LAK on r2SCAN geometries gives crystalline GaAlAs₂ (P-4m2) with 3.4×10²⁰ cm⁻³ of O impurities at 1.56% As-site occupancy (ordered alloy, periodic array of neutral dopants, at the undoped r2SCAN lattice, site symmetry mm2, no spin-orbit coupling) (remark: not checked against measurements; another form is close in energy, and other methods may prefer it; other states lie between the host-like edges) a computed gap between the doped cell's filled and empty bands (at the sampled k-points) of 0.385 eV. LAK on r2SCAN geometries predicts that c-Ge (Fd-3m) containing 1.4×10²¹ S atoms per cm³ on lattice sites (3.12 at.%) (periodic neutral impurities, r2SCAN lattice of the undoped host, spin-orbit coupling neglected, conduction band minimum taken at the L point) (remark: not checked against measurements; a negative gap means that bands overlap; its carriers are neither clearly free nor bound) has a computed gap between the doped cell's filled and empty bands (at the sampled k-points) of -0.198 eV.